DFT results

Task: estimate the HSE06 on r2SCAN+rVV10 geometries result for polar orthorhombic (Pca21) ZrO2 with Y on 6.25% of the cation sites and compensating vacancies on 1.56% of the O sites ((001) film at +1% biaxial strain, one quasi-random Zr30Y2O63 cell) (remark: not checked against measurements).
Answer: theoretical bandgap (counting any defect levels) 4.8 eV

Task: estimate the LDA result for Nd-doped antipolar orthorhombic Pbca ZrO2 with 6.25% Nd on the cation sites and 1.56% charge-compensating O vacancies on the O sites (zero pressure, one Zr30Nd2O63 SQS) (remark: not checked against measurements; 4f levels left out).
Answer: theoretical bandgap (counting any defect levels) 3.4 eV

Q: What does HSE06 on r2SCAN+rVV10 geometries give for monolayer HfS2 on monolayer GaS (parallel, AbbA BcA stacking) (stacking sequence read from the bottom up, capital letters denote anions, lattice-matched by strain) (remark: not checked against measurements)?
A: The theoretical bandgap is 1.7 eV.

Q: What does HSE06 on r2SCAN+rVV10 geometries give for wurtzite AlN co-doped with Zn (8.33% of cation sites) and Ti (8.33% of cation sites) ((0001) film, εxx = εyy = +2%, single SQS cell (Al40Zn4Ti4N48)) (remark: this method missed its lab check)?
A: The theoretical bandgap (counting any defect levels) is 2.9 eV.

Task: estimate the HSE06 on r2SCAN+rVV10 geometries result for ZrO2 in the tetragonal P42/nmc phase (in-plane lattice fixed to the polar phase's (011) plane at +1% biaxial strain, most stable orientation of this phase) (remark: not checked against measurements).
Answer: theoretical bandgap 5.7 eV

Q: What does HSE06 on r2SCAN+rVV10 geometries give for cubic zinc-blende ZnO with Sc substituted on 4.17% of the cation sites and 2.08% of the cation sites left vacant for charge compensation (zero pressure, one Zn45Sc2O48 SQS) (remark: this method missed its lab check)?
A: The theoretical bandgap (counting any defect levels) is 2.4 eV.

Q: What does r2SCAN+rVV10 give for a rutile TiO2 supercell (8 formula units) containing 1 oxygen vacancy and 2 La substituting for Ti (film orientation: (110), biaxial strain: 0%, space group: P1, configuration: lowest in energy found) (remark: not checked against measurements; the rutile cell is partly reconstructed; for one orientation of the dopants)?
A: The theoretical bandgap is 3.1 eV.

Task: estimate the HSE06 on r2SCAN+rVV10 geometries result for IL-type (ilmenite) BaZrO3 (sp. gr. R-3, zero applied stress) (remark: not checked against measurements; the ilmenite-type cell's phonons weren't tested).
Answer: theoretical bandgap 5.9 eV

Q: What does LDA give for layered hexagonal (held flat) AlN with Li on 4.17% of the cation sites and Ti on 8.33% of the cation sites (stress-free, one quasi-random Al42Ti4Li2N48 cell) (remark: the same calculation in HSE06 missed its lab check)?
A: The theoretical bandgap (counting any defect levels) is 1.4 eV.

Task: estimate the r2SCAN+rVV10 result for a (111) superlattice of perovskite SrTiO3 and LaScO3 (3 and 1 cation planes in turn, stress-free, space group P1) (remark: not checked against measurements; its symmetry isn't settled).
Answer: theoretical bandgap 3.0 eV

Q: What does LDA give for La/Ta co-doped tetragonal HfO2 (P42/nmc) with 12.5% La and 12.5% Ta on the cation sites (zero pressure, one Hf24La4Ta4O64 SQS) (remark: not checked against measurements; the tetragonal cell is distorted, and is tetragonal only on average)?
A: The theoretical bandgap (counting any defect levels) is 3.7 eV.

Task: estimate the HSE06 on r2SCAN+rVV10 geometries result for a parallel bilayer of WS2 in AbA BcB stacking (at -2% biaxial strain, sites lettered from the bottom, anions in capitals) (remark: not checked against measurements).
Answer: theoretical bandgap 2.2 eV

Task: estimate the HSE06 on r2SCAN+rVV10 geometries result for antipolar orthorhombic (Pbca) Hf0.5Zr0.5O2 where Al occupies 6.25% of the cation sites and the O sublattice has 1.56% compensating and 1.56% uncompensated vacancies (zero pressure, one Hf15Zr15Al2O62 SQS) (remark: not checked against measurements).
Answer: theoretical bandgap (counting any defect levels) 2.3 eV

Task: estimate the r2SCAN+rVV10 result for In-doped layered hexagonal Ga0.75Sc0.25N (16.7% of cation sites, layers held flat) (zero pressure, one Ga28Sc12In8N48 SQS) (remark: the same calculation in HSE06 missed its lab check).
Answer: theoretical bandgap (counting any defect levels) 1.7 eV

Q: What does r²SCAN give for monoclinic (P21/c) ZrO2 with Y on 6.25% of the cation sites, Si on 3.12% of the cation sites and compensating vacancies on 1.56% of the O sites (stress-free, one quasi-random Zr29Y2SiO63 cell) (remark: not checked against measurements)?
A: The theoretical bandgap (counting any defect levels) is 4.2 eV.

Task: estimate the GGA-PBEsol result for P21/c HfO2 containing clusters of neighboring substitutional Ce atoms at an overall cation fraction of 12.5% (supercell of Hf28Ce4O64, σij = 0 for all components) (remark: not checked against measurements).
Answer: theoretical bandgap (counting any defect levels) 2.1 eV

Q: What does HSE06 on r2SCAN+rVV10 geometries give for tetragonal (P42/nmc) ZrO2 with Al on 12.5% of the cation sites and compensating vacancies on 3.12% of the O sites (stress-free, one quasi-random Zr28Al4O62 cell) (remark: not checked against measurements; the tetragonal cell is distorted, and is tetragonal only on average)?
A: The theoretical bandgap (counting any defect levels) is 5.4 eV.

Task: estimate the HSE06 on r2SCAN+rVV10 geometries result for monoclinic (P21/c) Hf0.5Zr0.5O2 with Zn on 9.38% of the cation sites and compensating vacancies on 4.69% of the O sites (stress-free, one quasi-random Zr15Hf14Zn3O61 cell) (remark: not checked against measurements).
Answer: theoretical bandgap (counting any defect levels) 5.2 eV

Q: What does HSE06 on r2SCAN+rVV10 geometries give for layered hexagonal GaN co-doped with 25 cat% Ca and 25 cat% Hf, held flat (zero pressure, one Ga24Ca12Hf12N48 SQS) (remark: this method missed its lab check)?
A: The theoretical bandgap (counting any defect levels) is 2.3 eV.

Task: estimate the HSE06 on r2SCAN+rVV10 geometries result for Pb-doped antipolar orthorhombic Pbca ZrO2 with 6.25% Pb on the cation sites and 3.12% charge-compensating O vacancies on the O sites (zero pressure, one Zr30Pb2O62 SQS) (remark: not checked against measurements).
Answer: theoretical bandgap (counting any defect levels) 4.0 eV

Q: What does LDA give for P42/nmc-phase HfO2 whose cation sites are 3.12% Ca and whose O sites are 1.56% vacant, the vacancies compensating the dopant (on a (001) polar-phase template at -2% epitaxial strain, in its own energetically favored orientation, one Hf31CaO63 quasirandom configuration) (remark: not checked against measurements)?
A: The theoretical bandgap (counting any defect levels) is 4.1 eV.

Q: What does r²SCAN give for Hf0.5Zr0.5O2 (polar orthorhombic, Pca2_1) co-doped with Gd on 6.25% and Ti on 3.12% of cation sites, with charge-compensating vacancies on 1.56% of the O sublattice (zero pressure, one Zr15Hf14Gd2TiO63 SQS) (remark: not checked against measurements; 4f levels left out)?
A: The theoretical bandgap (counting any defect levels) is 3.1 eV.

Task: estimate the HSE result for tetragonal (P42/nmc) ZrO2 co-doped with La on 12.5% and Ti on 6.25% of the cation sites, with compensating vacancies on 3.12% of the O sites (zero pressure, one Zr26La4Ti2O62 SQS) (remark: not checked against measurements; the tetragonal cell is distorted, and is tetragonal only on average).
Answer: theoretical bandgap (counting any defect levels) 5.1 eV

Q: What does GGA-PBEsol give for wurtzite AlN co-doped with Mg (25% of cation sites) and Ta (12.5% of cation sites) (zero pressure, one Al30Mg12Ta6N48 SQS) (remark: the same calculation in HSE06 missed its lab check)?
A: The theoretical bandgap (counting any defect levels) is 1.6 eV.

Task: estimate the r2SCAN+rVV10 result for non-polar orthorhombic (Pbcn) HfO2 with Sr on 6.25% of the cation sites and compensating vacancies on 3.12% of the O sites, with the dopants filling adjacent cation planes in turn, normal to the polar phase's b axis (supercell of Hf30Sr2O62, σij = 0 for all components) (remark: not checked against measurements).
Answer: theoretical bandgap (counting any defect levels) 4.0 eV

Task: estimate the HSE06 on r2SCAN+rVV10 geometries result for vacancy-compensated Sr-doped Pca2₁ HfO2, Sr on 3.12% of cation sites and vacancies on 1.56% of O sites ((001)-oriented film at +1% biaxial strain, single Hf31SrO63 special quasirandom structure, lowest unconstrained polarization-switching path found for 32 formula units).
Answer: theoretical bandgap (at the transition state) 5.2 eV

Task: estimate the HSE06 on r2SCAN+rVV10 geometries result for Sc-doped wurtzite AlN (33.3% of cations replaced), dopants in full columns along [0001] (mechanically free, Al32Sc16N48 cell, lowest of the unconstrained pathways found for reversing the polarization of 48 formula units).
Answer: theoretical bandgap (at the transition state) 3.9 eV

Task: estimate the HSE06 on r2SCAN+rVV10 geometries result for vacancy-compensated Ca-doped Pca2₁ ZrO2, Ca on 3.12% of cation sites and vacancies on 1.56% of O sites ((111) film, εxx = εyy = -3%, single SQS cell (Zr31CaO63)) (remark: not checked against measurements).
Answer: theoretical bandgap (counting any defect levels) 5.1 eV

Q: What does HSE06 on r2SCAN+rVV10 geometries give for HfO2:Sc (6.25 cat%) in the monoclinic P21/c phase with compensating V_O on 1.56% of sites (on a (001) polar-phase template at -2% epitaxial strain, in its own energetically favored orientation, one Hf30Sc2O63 quasirandom configuration) (remark: not checked against measurements)?
A: The theoretical bandgap (counting any defect levels) is 5.3 eV.

Task: estimate the LDA result for zinc blende GaN with Mg on 2.08% of the cation sites and O on 2.08% of the anion sites (stress-free, one quasi-random Ga47MgN47O cell) (remark: the same calculation in HSE06 missed its lab check).
Answer: theoretical bandgap (counting any defect levels) 1.9 eV

Q: What does GGA-PBEsol give for tetragonal (P42/nmc) ZrO2 co-doped with Al on 6.25% and Sc on 6.25% of the cation sites, with compensating vacancies on 3.12% of the O sites (zero pressure, one Zr28Al2Sc2O62 SQS) (remark: not checked against measurements; the tetragonal cell is distorted, and is tetragonal only on average)?
A: The theoretical bandgap (counting any defect levels) is 3.8 eV.

Task: estimate the GGA-PBEsol result for La-alloyed AlN in the layered hexagonal phase (layers held flat, 8.33% La on cation sites, ordered in full columns along c) (supercell of Al44La4N48, σij = 0 for all components) (remark: the same calculation in HSE06 missed its lab check).
Answer: theoretical bandgap (counting any defect levels) 2.0 eV